Ti2WO6 in C2/m | r²SCAN+U shifted to the HSE06 gap | calculated blueshift of the absorption onset from the bandgap 0.75 eV | optical absorption edge at 10 μm⁻¹ (direct transitions only) 1.45 eV | direct absorption coefficient at 589 nm 9.9 per μm | η_max of an ideal 0.5 μm thick solar cell (direct transitions only) 1.2 %
FePtCl6·6H2O in P-1 | r²SCAN+U+rVV10 shifted to the HSE06 gap | calculated blueshift of the absorption onset from the bandgap 0.00 eV | optical absorption edge at 10 μm⁻¹ (direct transitions only) 3.76 eV | direct absorption coefficient at 589 nm 0.00 per μm | η_max of an ideal 0.5 μm thick solar cell (direct transitions only) 4.9 %
K3AgZr2Se6 in C2/m | r²SCAN+rVV10 shifted to the HSE06 gap | calculated blueshift of the absorption onset from the bandgap 0.15 eV | optical absorption edge at 10 μm⁻¹ (direct transitions only) 2.20 eV | direct absorption coefficient at 589 nm 0.57 per μm | η_max of an ideal 0.5 μm thick solar cell (direct transitions only) 19.1 %
GdDyCCl2 in P3m1 | r²SCAN+rVV10 shifted to the HSE06 gap (remark: 4f levels left out) | calculated blueshift of the absorption onset from the bandgap 0.04 eV | optical absorption edge at 10 μm⁻¹ (direct transitions only) 1.40 eV | direct absorption coefficient at 589 nm 19 per μm | η_max of an ideal 0.5 μm thick solar cell (direct transitions only) 32.2 %
CeTh2N4 in Pbam | r²SCAN shifted to the HSE06 gap | calculated blueshift of the absorption onset from the bandgap 0.66 eV | optical absorption edge at 10 μm⁻¹ (direct transitions only) 2.84 eV | direct absorption coefficient at 589 nm 0.00 per μm | η_max of an ideal 0.5 μm thick solar cell (direct transitions only) 8.1 %
IrPSe in Pmn21 | r²SCAN shifted to the HSE06 gap | calculated blueshift of the absorption onset from the bandgap 0.66 eV | optical absorption edge at 10 μm⁻¹ (direct transitions only) 2.54 eV | direct absorption coefficient at 589 nm 0.00 per μm | η_max of an ideal 0.5 μm thick solar cell (direct transitions only) 11.7 %
Cs3Br3F in C2/m | r²SCAN+rVV10 shifted to the HSE06 gap | calculated blueshift of the absorption onset from the bandgap 0.06 eV | optical absorption edge at 10 μm⁻¹ (direct transitions only) 2.40 eV | direct absorption coefficient at 589 nm 0.00 per μm | η_max of an ideal 0.5 μm thick solar cell (direct transitions only) 13.8 %
LaGdN2 in R-3m | r²SCAN shifted to the HSE06 gap | calculated blueshift of the absorption onset from the bandgap 0.02 eV | optical absorption edge at 10 μm⁻¹ (direct transitions only) 1.08 eV | direct absorption coefficient at 589 nm 19 per μm | η_max of an ideal 0.5 μm thick solar cell (direct transitions only) 29.6 %
Ag2PbNpBr8 in P-1 | r²SCAN+rVV10 shifted to the HSE06 gap | calculated blueshift of the absorption onset from the bandgap 0.24 eV | optical absorption edge at 10 μm⁻¹ (direct transitions only) 4.26 eV | direct absorption coefficient at 589 nm 1.6 per μm | η_max of an ideal 0.5 μm thick solar cell (direct transitions only) 19.5 %
K2HgAuCl6 in C2/m | r²SCAN+rVV10 shifted to the HSE06 gap | calculated blueshift of the absorption onset from the bandgap 0.04 eV | optical absorption edge at 10 μm⁻¹ (direct transitions only) 1.58 eV | direct absorption coefficient at 589 nm 0.00 per μm | η_max of an ideal 0.5 μm thick solar cell (direct transitions only) 12.9 %
K8Sb2Po in Immm | r²SCAN+rVV10 shifted to the HSE06 gap | calculated blueshift of the absorption onset from the bandgap 0.21 eV | optical absorption edge at 10 μm⁻¹ (direct transitions only) 2.11 eV | direct absorption coefficient at 589 nm 10 per μm | η_max of an ideal 0.5 μm thick solar cell (direct transitions only) 27.1 %
Gd4O4Se3 in Amm2 | r²SCAN shifted to the HSE06 gap | calculated blueshift of the absorption onset from the bandgap 0.27 eV | optical absorption edge at 10 μm⁻¹ (direct transitions only) 2.42 eV | direct absorption coefficient at 589 nm 0.00 per μm | η_max of an ideal 0.5 μm thick solar cell (direct transitions only) 14.0 %
Rb3Pb2Br2Cl5 in I4/mmm | r²SCAN shifted to the HSE06 gap + SOC | calculated blueshift of the absorption onset from the bandgap 0.00 eV | optical absorption edge at 10 μm⁻¹ (direct transitions only) 3.40 eV | direct absorption coefficient at 589 nm 2.7 per μm | η_max of an ideal 0.5 μm thick solar cell (direct transitions only) 21.3 %
TlPd2S3 in P-3m1 | r²SCAN shifted to the HSE06 gap | calculated blueshift of the absorption onset from the bandgap 0.01 eV | optical absorption edge at 10 μm⁻¹ (direct transitions only) 1.40 eV | direct absorption coefficient at 589 nm 41 per μm | η_max of an ideal 0.5 μm thick solar cell (direct transitions only) 32.4 %
diindium trisulfide in Cmc21 | r²SCAN+rVV10 shifted to the HSE06 gap | calculated blueshift of the absorption onset from the bandgap 0.21 eV | optical absorption edge at 10 μm⁻¹ (direct transitions only) 3.62 eV | direct absorption coefficient at 589 nm 0.00 per μm | η_max of an ideal 0.5 μm thick solar cell (direct transitions only) 12.4 %
omeiite (OsAs2) | r²SCAN shifted to the HSE06 gap | calculated blueshift of the absorption onset from the bandgap 0.32 eV | optical absorption edge at 10 μm⁻¹ (direct transitions only) 1.90 eV | direct absorption coefficient at 589 nm 14 per μm | η_max of an ideal 0.5 μm thick solar cell (direct transitions only) 22.6 %